r2SCAN predicts that a freestanding 0.63-nm-thick (110)-oriented thin film of ruthenium aluminide (Pm-3m, no. 221) (thickness 3 ML, temperature 300 K, current direction [001], resolved by atomic-sphere weights) has a fraction of the ballistic conductance carried by layer 1 from the top (Al/Ru) of 33.4 % and a fraction of the ballistic conductance carried by layer 2 from the top (Al/Ru) of 33.2 %.
r2SCAN gives an isolated [111] nanowire with a diameter of 1.73 nm, made of tantalum metal (Im-3m, no. 229) (37 atoms per unit cell, T = 300 K, transport along the wire axis, projected onto atomic spheres) (remark: magnetic here, unlike the bulk, perhaps spuriously; functionals differ widely on its moments; its moments gain little, and may vanish with more k-points; the k-mesh may miscount a channel) a proportion of the total ballistic conductance G_bal on atoms with reduced coordination of 51.0 %.
r2SCAN gives a freestanding 2.99-nm-thick (111)-oriented thin film of aluminum (Fm-3m, no. 225) (thickness 13 ML, temperature 300 K, current direction [10-1], resolved by atomic-sphere weights) a ballistic conductance projected onto layer 7 from the top, normalized to the total of 6.9 %.
r2SCAN gives a freestanding 4.97-nm-thick (0001)-oriented thin film of osmium (P6_3/mmc, no. 194) (thickness 23 ML, temperature 300 K, current direction [11-20], resolved by atomic-sphere weights) a ballistic conductance projected onto layer 1 from the top, normalized to the total of 6.1 %, a ballistic conductance projected onto layer 2 from the top, normalized to the total of 3.9 %, a ballistic conductance projected onto layer 3 from the top, normalized to the total of 4.2 %, a ballistic conductance projected onto layer 4 from the top, normalized to the total of 4.3 %, a ballistic conductance projected onto layer 5 from the top, normalized to the total of 4.2 % and a ballistic conductance projected onto layer 6 from the top, normalized to the total of 4.1 %.
r2SCAN gives a free-standing 3.04 nm thick (110) film of NiAl (Pm-3m) (15 atomic layers, with 8.6 H atoms/nm² adsorbed in an ordered layer on the top face, 300 K, current along [001], by projection on atomic spheres) a relative contribution of adsorbed hydrogen to the ballistic conductance of 0.1 %, a fraction of the ballistic conductance carried by layer 1 from the top (Al/Ni) of 4.3 %, a fraction of the ballistic conductance carried by layer 2 from the top (Al/Ni) of 6.0 %, a fraction of the ballistic conductance carried by layer 3 from the top (Al/Ni) of 6.7 %, a fraction of the ballistic conductance carried by layer 4 from the top (Al/Ni) of 6.4 % and a fraction of the ballistic conductance carried by layer 5 from the top (Al/Ni) of 6.9 %.
r2SCAN predicts that a freestanding 2.34-nm-thick (001)-oriented thin film of titanium disilicide (Fddd, no. 70) (a < b < c, 11 atomic layers thick, T = 300 K, transport along [1-10], projected onto atomic spheres) has a fraction of the ballistic conductance carried by layer 7 from the top (Ti/Si) of 8.7 %, a fraction of the ballistic conductance carried by layer 8 from the top (Ti/Si) of 8.1 %, a fraction of the ballistic conductance carried by layer 9 from the top (Ti/Si) of 8.5 %, a fraction of the ballistic conductance carried by layer 10 from the top (Ti/Si) of 8.5 % and a fraction of the ballistic conductance carried by layer 11 from the top (Ti/Si) of 13.7 %.
r2SCAN predicts that an isolated [100] nanowire with a diameter of 1.5 nm, made of nickel monosilicide (Pnma, no. 62) (76-atom Ni38Si38 repeat unit, axial transport at 300 K, atomic-sphere projection) (remark: the k-mesh may miscount a channel) has a proportion of the total ballistic conductance G_bal on atoms with reduced coordination of 50.0 %.
r2SCAN gives a freestanding 0.81-nm-thick (111)-oriented thin film of rhodium silicide (P2_13, no. 198) (12 at. layers, dissimilar faces, top Rh-term. and cut 0.81 Å above next Si layer, T = 300 K, I ∥ [10-1], atomic-sphere-projected) (remark: very sensitive to the Fermi level) a fraction of the ballistic conductance carried by layer 1 from the top (Rh) of 6.3 %, a fraction of the ballistic conductance carried by layer 2 from the top (Si) of 3.0 %, a fraction of the ballistic conductance carried by layer 3 from the top (Rh) of 15.8 %, a fraction of the ballistic conductance carried by layer 4 from the top (Si) of 0.6 %, a fraction of the ballistic conductance carried by layer 5 from the top (Rh) of 6.0 % and a fraction of the ballistic conductance carried by layer 6 from the top (Si) of 2.5 %.
PBEsol predicts that an isolated [2-1-10] nanowire with a diameter of 1.27 nm, made of cobalt (P6_3/mmc, no. 194) (30 atoms per unit cell, T = 300 K, transport along the wire axis, projected onto atomic spheres) (remark: a lower magnetic state may have been missed; the k-mesh may miscount a channel) has a proportion of the total ballistic conductance G_bal on atoms with reduced coordination of 57.0 %.
r2SCAN predicts that a freestanding 1.13-nm-thick (110)-oriented thin film of cobalt disilicide (Fm-3m, no. 225) (slab of 6 atomic layers, ordered F adlayer (5 atoms/nm²) on the top surface, 300 K, transport along [1-10], projected onto atomic spheres) has a fraction of the ballistic conductance carried by layer 6 from the top (Co/Si) of 22.3 %.
r2SCAN gives a free-standing 1.75 nm thick (0001) film of MoP (P-6m2) (11 atomic layers, both faces Mo-terminated, with 5.5 O atoms/nm² adsorbed in an ordered layer on the top face, 300 K, current along [11-20], by projection on atomic spheres) a fraction of the ballistic conductance carried by layer 6 from the top (P) of 1.0 %, a fraction of the ballistic conductance carried by layer 7 from the top (Mo) of 13.2 %, a fraction of the ballistic conductance carried by layer 8 from the top (P) of 1.0 %, a fraction of the ballistic conductance carried by layer 9 from the top (Mo) of 18.6 %, a fraction of the ballistic conductance carried by layer 10 from the top (P) of 0.7 % and a fraction of the ballistic conductance carried by layer 11 from the top (Mo) of 18.6 %.
r2SCAN predicts that a freestanding 1.36-nm-thick (110)-oriented thin film of molybdenum disilicide (I4/mmm, no. 139) (thickness 6 ML, temperature 300 K, current direction [1-1-1], resolved by atomic-sphere weights) has a fraction of the ballistic conductance carried by layer 1 from the top (Mo/Si) of 39.0 %, a fraction of the ballistic conductance carried by layer 2 from the top (Mo/Si) of 5.8 %, a fraction of the ballistic conductance carried by layer 3 from the top (Mo/Si) of 5.2 %, a fraction of the ballistic conductance carried by layer 4 from the top (Mo/Si) of 5.2 %, a fraction of the ballistic conductance carried by layer 5 from the top (Mo/Si) of 5.7 % and a fraction of the ballistic conductance carried by layer 6 from the top (Mo/Si) of 39.0 %.
r2SCAN gives a freestanding 2.41-nm-thick (100)-oriented thin film of cobalt monosilicide (P2_13, no. 198) (thickness: 44 atomic layers, termination on both faces: Co/Si cut 0.87 Å above the next Co/Si layer, temperature: 300 K, current direction: more conductive in-plane <100>, projection: atomic spheres) (remark: magnetic here, unlike the bulk, perhaps spuriously; functionals differ widely on its moments) a fraction of the ballistic conductance carried by layer 7 from the top (Si) of 0.4 %, a fraction of the ballistic conductance carried by layer 8 from the top (Co) of 4.7 %, a fraction of the ballistic conductance carried by layer 9 from the top (Co) of 4.2 %, a fraction of the ballistic conductance carried by layer 10 from the top (Si) of 0.2 %, a fraction of the ballistic conductance carried by layer 11 from the top (Si) of 0.2 % and a fraction of the ballistic conductance carried by layer 12 from the top (Co) of 2.9 %.
PBEsol gives a freestanding 3.02-nm-thick (111)-oriented thin film of cobalt aluminide (Pm-3m, no. 221) (37-atomic-layer slab, Al termination on both surfaces, 300 K, current ∥ [10-1], atomic-sphere projection) a fraction of the ballistic conductance carried by layer 13 from the top (Al) of 0.2 %, a fraction of the ballistic conductance carried by layer 14 from the top (Co) of 5.0 %, a fraction of the ballistic conductance carried by layer 15 from the top (Al) of 0.2 %, a fraction of the ballistic conductance carried by layer 16 from the top (Co) of 5.0 %, a fraction of the ballistic conductance carried by layer 17 from the top (Al) of 0.2 % and a fraction of the ballistic conductance carried by layer 18 from the top (Co) of 4.7 %.
r2SCAN predicts that a freestanding 0.49-nm-thick (100)-oriented thin film of PtAl (P2_13, no. 198) (thickness: 4 atomic layers, termination on both faces: Al/Pt cut 0.92 Å above the next Al/Pt layer, temperature: 300 K, current direction: more conductive in-plane <100>, projection: atomic spheres) has a fraction of the ballistic conductance carried by layer 1 from the top (Al/Pt) of 25.9 %, a fraction of the ballistic conductance carried by layer 2 from the top (Al/Pt) of 24.1 %, a fraction of the ballistic conductance carried by layer 3 from the top (Al/Pt) of 23.7 % and a fraction of the ballistic conductance carried by layer 4 from the top (Al/Pt) of 26.4 %.
r2SCAN gives a freestanding 1.12-nm-thick (10-10)-oriented thin film of palladium silicide (P-62m, no. 189) (14 atomic layers thick, Pd surface and Si subsurface layers 0.34 Å apart on each side before relaxation, [0001] transport at 300 K, resolved by projection onto atom-centered spheres) a fraction of the ballistic conductance carried by layer 7 from the top (Pd) of 6.4 %.